Formula; Space group; Method; Result
YMgPdGa; F4̄3m, No. 216; DFT (r2SCAN); mean atomic volume 19.5 Å³ per atom
FeMo₃S₄; P1̄, No. 2; DFT (r2SCAN); mean local plus induced spin moment per Fe atom 4 Bohr magnetons
Br₂Cl; Cmcm, No. 63; r2SCAN+rVV10; mean atomic volume 30.5 Å³ per atom
Sc₄RhZn₂Al; R3̄m, No. 166; DFT (r2SCAN); "EFG tensor eigenvalue V_zz for Al -0.79 ×10²¹ V/m²; asymmetry parameter η of the Al EFG tensor 0.00; modulus of the aluminum nuclear quadrupole coupling e²Qq/h 2.80 MHz; highest NQR transition frequency for Al 0.839 MHz"
Rb₄CuAgAs₂; C2/m, No. 12; r2SCAN+rVV10; "hole mass 4° off the bc-plane normal 2.5 m_0; hole effective mass along the b axis 5.1 m_0; m_h at 4° to [001] 5.1 m_0"
La₁₁Cu₄Si₆; C2/m, No. 12; DFT (r2SCAN); "elastic stiffness C11 91.1 GPa; elastic stiffness C12 40.4 GPa; elastic stiffness C13 37.4 GPa; elastic stiffness C22 102 GPa; elastic stiffness C23 43.0 GPa; elastic stiffness C33 85.8 GPa"
C₄H₁₄Br₂N₂; P2₁/c, No. 14; r2SCAN+rVV10; "modulus of rigidity (G) 5.7 GPa; elastic modulus 15.3 GPa; Poisson's ratio ν 0.34; crystal density 1.91 g/cm3; hydrostatic bulk modulus 15.4 GPa; A_U 0.68"
Ca₂AuGa; P2₁/m, No. 11; DFT (r2SCAN); density of states at the Fermi level 0.69 per eV per atom
Zr₅CuSb₃; P6₃/mcm, No. 193; DFT (r2SCAN); "elastic stiffness C11 235 GPa; elastic stiffness C12 80.8 GPa; elastic stiffness C13 61.0 GPa; elastic stiffness C33 243 GPa; elastic stiffness C44 61.6 GPa"
SrSn₃S₄; Pm, No. 6; r2SCAN+rVV10; "linear pressure coefficient of E_g -6.1 meV/GPa; computed volumetric deformation potential of the energy gap 0.25 eV; computed logarithmic volume derivative of the minimum direct bandgap 0.46 eV; hydrostatic bulk modulus 40.9 GPa"
Tl₆MoBr₁₂; P1̄, No. 2; r2SCAN+rVV10; "shortest Mo–Br bond length 2.53 angstrom; shortest Tl–Br bond length 2.86 angstrom"
Ta₂PdAl₃; P6₃/mmc, No. 194; DFT (r2SCAN); mean atomic volume 15.4 Å³ per atom
AgRhO₂; P6₃/mmc, No. 194; r2SCAN + spin-orbit coupling; "energy separation of the spin-split valence bands 0.00 meV; valence-band spin-splitting coefficient α 0.00 eV Å; conduction-band spin splitting 0.00 meV; conduction-band spin-splitting coefficient α 0.00 eV Å"
BaCuAgSn2; I-4m2; DFT (r2SCAN); E_form -0.37 eV/atom
MnPtGe; P6̄m2, No. 187; DFT (r2SCAN); E_form -0.45 eV/atom
Sb₄S₅Cl₂; Pnma, No. 62; r2SCAN+rVV10; "per-atom electron population of the occupied Sb(5s) states 1.8; barycentre of the filled part of the Sb 5s band referenced to the valence band edge E_v -8.05 eV; per-atom electron population of the occupied Sb(5p) states 2.3; per-atom electron population of the occupied S(3p) states 4.6; barycentre of the filled part of the S 3p band referenced to the valence band edge E_v -2.43 eV; per-atom electron population of the occupied Cl(3p) states 5.5"